DFT results

formula; case; functional; remark; result
a-InGaZnO (In:Ga:Zn = 4:2:3); "H atom (neighbours Zn at 1.68 Å (which has 3 O), Zn at 1.70 Å (3 O); nearest O at 2.69 and 2.73 Å) at an O vacancy holding one H (charge 0; as H on metal; the missing O was bonded to 1 In, 1 Ga and 2 Zn; nearest metals Zn at 1.8 Å, Ga at 1.9 Å, Zn at 2.1 Å, In at 2.6 Å and Zn at 3.3 Å)"; HSE06 on r2SCAN geometries; "a learned potential made the glass; it may ionize in a larger cell; this form is never the stable one in HSE06"; atomic s spin population ρs in the PAW sphere 0.023 electrons
amorphous In-Ga-Zn oxide (In:Ga:Zn = 2:3:1); "O atom (neighbours Ga at 1.85 Å (which has 4 O), In at 2.09 Å (5 O), In at 2.21 Å (5 O); 2.16 Å from the defect) at an O vacancy (charge +1; the missing O was bonded to 1 In and 2 Ga; nearest metals Ga at 1.8 Å, In at 2.0 Å, Ga at 2.2 Å, Zn at 3.0 Å and In at 3.2 Å)"; LAK on r2SCAN geometries; "a learned potential made the glass; this form is never the stable one in HSE06"; "atomic s spin population ρs in the PAW sphere 0.006 electrons; spin-up minus spin-down p occupancy of the atom's PAW sphere 0.064 electrons"